{"formula": "amorphous SiO2 with 4.1 OH per nm²", "case": "reaction [C7H18NO2Si]* + Ru(tmm)(CO)3 → [C7H18NO2Si]Ru(tmm)(CO)2* + CO (Ru(tmm)(CO)3 = tricarbonyl(trimethylenemethane)ruthenium) at a full inhibitor layer of (3-aminopropyl)triethoxysilane (bound by APTES + H* → SiC7H18NO2* + C2H6O; 1.4 per nm²), 1.45 nm² cell", "xc": "HSE06-D3(BJ)//r²SCAN+rVV10", "remark": "not checked against measurements; an unconfirmed saddle; one patch of a glass that a learned potential made; other bonds change too; the slab has a lower form", "TS energy relative to separated reactants [eV]": 1.10, "transition-state energy relative to the adsorbed state [eV]": 1.73}
{"formula": "bare ruthenium(0001)", "case": "reaction [CH3O3S]* + Hf(NMe2)4 → NMe2* + [CH3O3S]Hf(NMe2)3* (Hf(NMe2)4 = tetrakis(dimethylamido)hafnium) at a full inhibitor layer of methanesulfonic acid (bound by MeSO3H → CH3SO3* + ½ H2; 5.7 per nm²), less one molecule per cell,, 1.57 nm² cell", "xc": "r²SCAN+rVV10", "remark": "not checked against measurements", "TS energy relative to separated reactants [eV]": 0.88, "transition-state energy relative to the adsorbed state [eV]": 2.26}